At the r2SCAN level, a (101) slab of Ba1 In6 (P4/nbm) shows a γ_surf of 0.54 J m-2.
At the r2SCAN+U level, Cu1 Gd3 O6 (Cmc2_1) shows a shear modulus G of 51 GPa and a Young's modulus E of 135 GPa.
According to r2SCAN, a (112) slab of Ag1 Au2 Ba2 (C2/m) has a γ_surf of 0.49 J m-2.
At the diffusion Monte Carlo on cohesion (with LDA's fixed nodes) level, C2H6TeSBr4 (P-1) shows an E_coh (DMC) of 3.15 eV atom⁻¹.
According to HSE06+D3, C18H10O3NSF5 (P2_1) has a calculated VBM–CBM gap of 4.11 eV.
At the r2SCAN level, S4 Sn1 Zn2 (I-4) shows a formation energy of -0.73 eV atom⁻¹.
At the diffusion Monte Carlo on cohesion (with LDA's fixed nodes) level, Al2 As1 P1 (P-4m2) shows an E_coh (DMC) of 4.03 eV atom⁻¹.
According to r2SCAN, Cu4 Ge4 Zr3 (Immm) has a shear modulus G of 74 GPa and a Young's modulus E of 189 GPa.